## oxygen on Pd_ML/Pt(111) exposed to 1 L O<sub>2</sub> at 450 K
kinetic Monte Carlo on the mean of r2SCAN and BEEF-vdW results
remark: a saddle wasn't confirmed
O coverage: 0.00 ML

## oxygen on Ru(0001) at +2% strain, after 300 L of O2 at 600 K
kinetic Monte Carlo on the mean of r2SCAN and BEEF-vdW results
O coverage: 0.80 ML

## O on Mo(110) exposed to 300 L O<sub>2</sub> at 600 K
kinetic Monte Carlo on the mean of r2SCAN and BEEF-vdW results
O coverage: 1 ML

## oxygen on Ta(110), after 1.3 L of O2 at 350 K
kinetic Monte Carlo on BEEF-vdW (VASP) results
O coverage: 0.31 ML

## O on Nb(110) exposed to 3 L O<sub>2</sub> at 350 K
kinetic Monte Carlo on BEEF-vdW (VASP) results
O coverage: 0.51 ML